Computed values

| formula | case | functional | remark | intrinsic switching field from the maximum slope of the energy path, forward [MV/cm] | ideal coercive field from the steepest point of the switching energy profile, backward [MV/cm] |
|---|---|---|---|---|---|
| polar orthorhombic (Pca21) HfO2 with La on 6.25% of the cation sites and compensating vacancies on 1.56% of the O sites | (111) film at -2% biaxial strain, one quasi-random Hf30La2O63 cell, uniform polarization reversal through the tetragonal structure | DFT (PBEsol) | the same calculation in r2SCAN+rVV10 missed its lab check; real films switch at far lower fields | 8.0 | 6.6 |
| Ce-substituted Pca2₁ ZrO₂, 12.5% of cation sites | (111) film at +2% biaxial strain, one quasi-random Zr28Ce4O64 cell, uniform polarization reversal with oxygen crossing the cation planes, through Pbcm | DFT (LDA) | the same calculation in r2SCAN+rVV10 missed its lab check; real films switch at far lower fields | 15.2 | 15.5 |
| HfO₂ (polar orthorhombic, No. 29) doped with Y and W on 12.5% and 6.25% of the cation sites respectively | stress-free, one quasi-random Hf26Y4W2O64 cell, uniform polarization reversal with oxygen crossing the cation planes, through Pbcm | DFT (PBEsol) | the same calculation in r2SCAN+rVV10 missed its lab check; real films switch at far lower fields | 21.8 | 22.9 |
| HfO₂:Gd (Pca2₁, 12.5% cation-site substitution, 3.12% of O sites vacant for charge balance) | (001) film at -2% biaxial strain, one quasi-random Hf28Gd4O62 cell, uniform polarization reversal with the polar and spacer layers swapping roles | DFT (r2SCAN) | the same calculation in r2SCAN+rVV10 missed its lab check; includes an atom's hop to another site; real films switch at far lower fields | 11.1 | 3.3 |
| ZrO₂:Be (Pca2₁, 3.12% cation-site substitution, 1.56% of O sites vacant for charge balance) | (001) film at 0% biaxial strain, one quasi-random Zr31BeO63 cell, uniform polarization reversal with oxygen crossing the cation planes, through Pbcm | DFT (PBEsol) | the same calculation in r2SCAN+rVV10 missed its lab check; real films switch at far lower fields | 22.7 | 13.5 |
| wurtzite AlN alloyed with Mg and Ge at 16.7% and 16.7% of the cation sites, respectively | stress-free, one quasi-random Al32Mg8Ge8N48 cell, uniform polarization reversal through the layered hexagonal structure | DFT (LDA) | the same calculation in r2SCAN+rVV10 missed its lab check; real films switch at far lower fields | 29.5 | 28.8 |
| polar orthorhombic (Pca21) Hf0.5Zr0.5O2 | (101) film at 0% biaxial strain, one quasi-random Hf16Zr16O64 cell, uniform polarization reversal with oxygen crossing the cation planes, through Pbcm | DFT (r2SCAN) | the same calculation in r2SCAN+rVV10 missed its lab check; real films switch at far lower fields | 16.9 | 16.9 |
| Sn-substituted Pca2₁ HfO₂, 6.25% of cation sites | (001) film at +2% biaxial strain, one quasi-random Hf30Sn2O64 cell, uniform polarization reversal with the polar and spacer layers swapping roles | r²SCAN+rVV10 | this method missed its lab check; the path passes a structure below both polar states; real films switch at far lower fields | 34.3 | 27.2 |
| wurtzite AlN alloyed with Mg and Zr at 16.7% and 16.7% of the cation sites, respectively | (0001) film at +2% biaxial strain, one quasi-random Al32Mg8Zr8N48 cell, uniform polarization reversal through the layered hexagonal structure | DFT (LDA) | the same calculation in r2SCAN+rVV10 missed its lab check; real films switch at far lower fields | 12.9 | 12.2 |
| HfO₂:Ca (Pca2₁, 6.25% cation-site substitution, 3.12% of O sites vacant for charge balance) | (111) film at 0% biaxial strain, one quasi-random Hf30Ca2O62 cell, uniform polarization reversal with oxygen crossing the cation planes, through Pbcm | DFT (LDA) | the same calculation in r2SCAN+rVV10 missed its lab check; real films switch at far lower fields | 20.9 | 20.0 |
| wurtzite GaN alloyed with Zn and Zr at 8.33% and 8.33% of the cation sites, respectively | (0001) film at +2% biaxial strain, one quasi-random Ga40Zn4Zr4N48 cell, uniform polarization reversal through the layered hexagonal structure | DFT (PBEsol) | the same calculation in r2SCAN+rVV10 missed its lab check; real films switch at far lower fields | 28.2 | 28.4 |
| HfO₂ (polar orthorhombic, No. 29) doped with Y and Ta on 6.25% and 6.25% of the cation sites respectively | (001) film at 0% biaxial strain, one quasi-random Hf28Y2Ta2O64 cell, uniform polarization reversal with oxygen crossing the cation planes, through Pbcm | DFT (LDA) | the same calculation in r2SCAN+rVV10 missed its lab check; real films switch at far lower fields | 18.8 | 18.8 |
| wurtzite GaN alloyed with Be and Sn at 4.17% and 4.17% of the cation sites, respectively | stress-free, one quasi-random Ga44Be2Sn2N48 cell, uniform polarization reversal through the layered hexagonal structure | DFT (LDA) | the same calculation in r2SCAN+rVV10 missed its lab check; real films switch at far lower fields | 37.2 | 37.2 |
| HfO₂:Y (Pca2₁, 12.5% cation-site substitution, 3.12% of O sites vacant for charge balance) | (001) film at 0% biaxial strain, one quasi-random Hf28Y4O62 cell, uniform polarization reversal with oxygen crossing the cation planes, through Pbcm | DFT (r2SCAN) | the same calculation in r2SCAN+rVV10 missed its lab check; real films switch at far lower fields | 22.0 | 31.1 |
| Hf₀.₅Zr₀.₅O₂ (polar orthorhombic, No. 29) doped with Al and Ta on 6.25% and 6.25% of the cation sites respectively | (001) film at -2% biaxial strain, one quasi-random Hf14Zr14Al2Ta2O64 cell, uniform polarization reversal with the polar and spacer layers swapping roles | DFT (r2SCAN) | the same calculation in r2SCAN+rVV10 missed its lab check; real films switch at far lower fields | 14.6 | 12.6 |
| ZrO₂ (polar orthorhombic, No. 29) doped with Mg and Ta on 6.25% and 12.5% of the cation sites respectively | stress-free, one quasi-random Zr26Ta4Mg2O64 cell, uniform polarization reversal with oxygen crossing the cation planes, through Pbcm | DFT (r2SCAN) | the same calculation in r2SCAN+rVV10 missed its lab check; real films switch at far lower fields | 15.0 | 16.7 |